We ran SCAN on B2 MnPd in Pm-3m (-1.2% biaxial strain in the (001) plane) (remark: not the ground state; doubtful) and found that its average vF is 5.741 10⁵ m/s.
We ran DFT-LDA on B19 TiPd in Pmma and found that its D(E) averaged from about 0.2 eV below to about 0.2 eV above EF is 1.196 states/eV per atom and its average vF is 2.911 10⁵ m/s.
We ran DFT (PBEsol) on tetragonal intermetallic TaNbPd in P4/nmm and found that its lowest zone-center optical phonon frequency (negative if imaginary) is 78.49 1/cm, its phonon contribution to the basal-plane electrical resistivity at room temperature is 15.81 micro-ohm cm, its c-axis resistivity due to electron-phonon scattering at room temperature is 32.91 micro-ohm cm, its dimensionless electron–phonon coupling λel-ph is 0.440 and its mean free path of electrons at room temperature is 5.860 nm.
We ran SG4 on orthorhombic CdZnSSe in Pmm2 (remark: doubtful) and found that its total (electronic + ionic) dielectric constant is 10.3.
We ran DFT (PBEsol) on rhombohedral calcium rhodium arsenide Ca2Rh3As in R-3m (+0.5% biaxial strain in the (0001) plane) and found that its mean atomic volume is 17.2 Å³/atom.
We ran r2SCAN meta-GGA on tetragonal rubidium mercury fluoride Rb2HgF5 in P4/mmm (on the lattice of Cs2HgF5) (remark: without LO-TO splitting) and found that its highest Γ-point phonon frequency is 432 1/cm.
We ran DFT (PBEsol) on monoclinic cesium sodium thallium chloride CsNa2TlCl4 in P2/m and found that its compression modulus is 21 GPa.
We ran optB88-vdW on trigonal hafnium zirconium tin telluride HfZrSnTe6 in P312 and found that its lowest zone-center optical phonon frequency (negative if imaginary) is 37.98 1/cm.
We ran DFT (PBEsol) on tetragonal strontium iridium arsenide SrIr2As2 in I4/mmm and found that its mean atomic volume is 19.7 Å³/atom.
We ran r2SCAN meta-GGA on orthorhombic Ta2VSi2Ge in Cmmm (remark: without LO-TO splitting) and found that its highest Γ-point phonon frequency is 424 1/cm.
We ran DFT (PBEsol) on cubic aluminum indium nitride Al3InN4 in P-43m and found that its mean atomic volume is 11.6 Å³/atom.
When NiPbO3 in R3c is calculated with DFT-LDA (remark: doubtful: the cells may be in different spin or electronic states, so their differences needn't come from the stated change), the D(E) averaged from about 0.2 eV below to about 0.2 eV above EF is 0.444 states/eV per atom.
When SnGe2C in R3m is calculated with DFT (PBEsol), the D(E) averaged from about 0.2 eV below to about 0.2 eV above EF is 0.079 states/eV per atom, the G_VRH is 56.25 GPa, the VRH-averaged elastic modulus E is 139.3 GPa, the elastic stiffness c11 is 172.4 GPa, the elastic stiffness c12 is 51.49 GPa and the elastic stiffness c13 is 37.09 GPa.
We ran r2SCAN meta-GGA on tetragonal Ga2SiSe in I-42d (+1% biaxial strain in the (100) plane) and found that its mean atomic volume is 23.4 Å³/atom.
When tetragonal Ga3BP4 in P-4m2 is calculated with r2SCAN meta-GGA, the length of lattice vector a is 3.667 angstrom, the c lattice constant is 10.65 angstrom, the density ρ is 3.986 g/cm³ and the avg. NN distance rNN is 2.242 angstrom.
When tetragonal zinc cobalt nitride Zn3CoN in P4/mmm is calculated with RPA@PBEsol (remark: doubtful: it includes the strain energy of another functional's geometry), the E_mix (ref. Co4N and Zn4N, both Pm-3m) is -5.814 meV/atom.